DFT results

DD-PBE0 on HSE06 geometries predicts that the Sb_Sn-V_Sn complex in rutile SnO2 (charge -2, spin 1/2, about C1 symmetry, nucleus: Sn with 6 O at 2.02 to 2.08 Å, 2.06 Å from the atom with the most spin) (remark: not fully relaxed; the isotropic part lacks core polarization) has an isotropic ¹¹⁹Sn hyperfine coupling constant A_iso of 246 MHz and an A_dip(¹¹⁹Sn) (A∥ = A_iso + 2A_dip) of 5.27 MHz.